amorphous InGaZnO4 of low density (5.53 g/cm³), In atom (bonded to 6 O; 3.49 Å from the defect) at interstitial H (charge -1; as H on metal; nearest metals Zn at 1.6 Å, Ga at 2.0 Å, Zn at 3.0 Å, Zn at 3.1 Å and In at 3.2 Å) | DFT (r2SCAN) (remark: not checked against measurements; a learned potential made the glass; usually not the lowest form at this charge; without the cell's charged background, about 0.2 eV higher per unit of positive charge; with the core hole its sign may differ) | initial-state In 1s binding energy relative to the average for indium in the defect-free film: -0.12 eV | initial-state indium 1s core-electron binding energy minus that of the same atom without the defect: -0.02 eV
amorphous SiO2 with 4.1 OH per nm², reaction [C4H10O3P]* + Ru(chd)(CO)3 → [C4H10O3P]Ru(chd)(CO)2* + CO (Ru(chd)(CO)3 = tricarbonyl(1,3-cyclohexadiene)ruthenium) at a full inhibitor layer of butylphosphonic acid (bound by BuPO3H2 + OH* → PC4H10O3* + H2O; 3.4 per nm²), less one molecule per cell,, 1.45 nm² cell, gas at 10 Pa | transition-state theory on optB88-vdW//r2SCAN+rVV10 (remark: not checked against measurements; no saddle was found; one patch of a glass that a learned potential made; the products lie above the transition state; the slab has a lower form; with estimated vibrations) | log10 of the site-normalised net rate (s⁻¹) at 150 °C, parallel reactions not considered: -4.8 | log10 of the site-normalised net rate (s⁻¹) at 250 °C, parallel reactions not considered: -3.9 | log10 of the site-normalised net rate (s⁻¹) at 350 °C, parallel reactions not considered: -3.2